Computed values

1. Hf₂Pd₃In (space group P3̄m1, trigonal): DFT (PBEsol) density of states N(E) averaged over approximately EF ± 0.4 eV 0.631 states/eV per atom, shear modulus (VRH average) 40.77 GPa, Young's modulus (Voigt–Reuss–Hill average) 112.5 GPa, elastic modulus C11 233.4 GPa, elastic modulus C12 135.2 GPa, elastic modulus C13 111.1 GPa
2. Pb₂SnSTe₂ (space group P3m1, trigonal), substitutional Cu on the Pb site (next to 6 Te), substituted fraction x = 1/8: DFT (r2SCAN) length of lattice vector a 4.446 Å, c 10.89 Å, mean dopant-site bond length (CN = 6) 2.932 Å, relative variation of the volume per atom -0.201 %
3. MgY₂Ga₂ (space group P4/mbm, tetragonal): DFT (r2SCAN) density of states N(E) averaged over approximately EF ± 0.2 eV 0.624 states/eV per atom
4. SnSi₃CGe₃ (space group Pmm2, orthorhombic), substitutional B on the C site, substituted fraction x = 1/4: DFT-LDA density of states N(E) averaged over approximately EF ± 0.4 eV 0.118 states/eV per atom
5. Na₂Te₃Mo₃O₁₆ (space group C2, monoclinic), neutral interstitial Li, 24-atom supercell: hybrid DFT (HSE06) (remark: doubtful: the result may have an error that comes from the set-up or the analysis) largest atomic spin magnetic moment 0.454 μ_B
6. YFe₂Ga₂C (space group P4/mmm, tetragonal), neutral missing C atom, 24-atom supercell: DFT (r2SCAN) average outward displacement of the defect's nearest neighbors -0.050 Å, maximum host-atom displacement 0.183 Å
7. Ag₂AlGaSSe₃ (space group P1, triclinic): PET-OMat-S (machine-learned potential) bulk modulus B0 52 GPa
8. HfCl₂Br₂ (space group P2/c, monoclinic), substitutional vanadium on the Hf site, substituted fraction x = 1/6: HSE06+D3(BJ) (remark: doubtful) theoretical maximum bandgap in the neighbourhood of the Fermi energy 2.132 eV
9. CdHg₃Zn₃Te₇ (space group R3m, rhombohedral): DFT (r2SCAN) length of lattice vector a 4.500 Å, c 77.63 Å
10. Y₂MnSe₃S (space group R3̄m, rhombohedral): hybrid DFT (HSE06) total magnetic moment per atom 0.7 Bohr magnetons per atom
11. wurtzite-stannite Cu₂CdSiS₄, substitutional Zn on the Cu site, substituted fraction x = 1/8: DFT (r2SCAN) length of lattice vector a 7.820 Å, unit-cell parameter b 6.390 Å, c 6.224 Å, mean dopant-site bond length (CN = 4) 2.353 Å, relative variation of the volume per atom 1.706 %
12. A15 W, Y at a substitutional site (14-fold site), substituted fraction x = 1/32: DFT (r2SCAN) length of lattice vector a 5.078 Å, mean dopant-site bond length (CN = 14) 2.995 Å, relative variation of the volume per atom 1.518 %
13. Pt4CuSe8 (space group R-3m), neutral Cu-on-Se antisite (3-fold site), 26-atom cell: r2SCAN+SOC density of states N(E) averaged over approximately EF ± 0.4 eV 0.352 states/eV per atom
14. ZrGeSSe₃ (space group Cmc2₁, orthorhombic), nanosheet, thickness of 2 layers: SG4 theoretical minimum vertical band gap 0.895 eV
15. MgZn₂Te₃ (space group Cmc2₁, orthorhombic), (110) facet, 12.8-Å-thick slab: BLYP (remark: doubtful: it includes the strain energy of another functional's geometry) surface energy 0.2 J/m²
16. InGa₅AsSb₅ (space group P3m1, trigonal), substitutional Se on the Sb site (site 1 of 5), substituted fraction x = 1/20: hybrid DFT (HSE06) theoretical energy of the lowest unoccupied state relative to the highest occupied state 0.000 eV
17. Ba₄SnP (space group P4/mmm, tetragonal), (101) facet, 4.6-Å-thick slab: hybrid DFT (HSE06) (remark: doubtful: it includes the strain energy of another functional's geometry) surface energy 0.3 J/m²
18. ZrIr₂Si, slab model of the (001) surface, ≈10-Å-thick layer with the outermost Ir substituted by Ni, indices in the ordered crystal's lattice basis: DFT (PBEsol) theoretical VBM–CBM gap 0.0 eV
19. Nb5Ir4Pd (space group P4/mmm), (110) surface, 4.0 Å film: DFT (r2SCAN) mean nearest-neighbour (NN) spacing 2.633 Å, distance between the top and bottom atomic planes of the slab 2.498 Å, min. internuclear distance 2.596 Å
20. SnTeS4, neutral Sn vacancy in a sheet, 36-atom cell, from the pure elements: DFT (r2SCAN) energy of formation 4.5 eV
21. HfTa₃C₄ (space group I4/mmm, tetragonal): MGGAC density of states N(E) averaged over approximately EF ± 0.4 eV 0.271 states/eV per atom
22. WMoO4 (space group C2/m), In substituting for Mo, 1 in 6: DFT (PBEsol) density of states N(E) averaged over approximately EF ± 0.4 eV 0.368 states/eV per atom
23. Ca₂PdAl₃ (space group R3̄m, rhombohedral), substitutional Ge on the Al site, substituted fraction x = 1/12: hybrid DFT (HSE06) substitutional energy -0.2 eV
24. Hf₃CSb (space group Cmcm, orthorhombic), (100) facet, 5.2-Å-thick slab: DFT (r2SCAN) mean nearest-neighbour (NN) spacing 2.356 Å, distance between the top and bottom atomic planes of the slab 4.294 Å, min. internuclear distance 2.161 Å
25. BaZn₂Si₂O₇ (space group Cmcm, orthorhombic), substitutional Sb on the Si site, substituted fraction x = 1/4: hybrid DFT (HSE06) length of lattice vector a 12.82 Å, unit-cell parameter b 8.309 Å, c 6.646 Å, mean dopant-site bond length (CN = 4) 1.967 Å, relative variation of the volume per atom 4.248 %
26. La₄AgGa (space group P4/mcc, tetragonal), neutral Ga-on-La antisite defect, pure-element reservoirs, 24-atom supercell: hybrid DFT (HSE06) (remark: doubtful: it includes the strain energy of another functional's geometry) energy of formation -0.4 eV
27. GeSiO₄ (space group P4̄2₁m, tetragonal), (001) facet, 5.6-Å-thick slab: DFT (r2SCAN) surface energy 1.1 J/m²
28. HfAs (space group Cmcm, orthorhombic), (001) facet, 10.9-Å-thick slab: PET-MAD-S 1.6 (machine-learned potential) surface energy 2.0 J/m²
29. BaNi2Si, (100) film, about 10 Å thick, with Sr for the outermost Ba: DFT (PBEsol) density of states N(E) averaged over approximately EF ± 0.2 eV 0.559 states/eV per atom
30. SrScCuTe₃ (space group P2₁/m, monoclinic), (010) facet, 4.2-Å-thick slab: MS1 ionization energy 5.3 eV
31. LaO₂ (space group C2/m, monoclinic), (010) facet, 6.1-Å-thick slab: DFT (r2SCAN) theoretical VBM–CBM gap 2.7 eV
32. Ca₄H₇F (space group P4̄3m, cubic): hybrid DFT (HSE06) V/N 13 Å^3/atom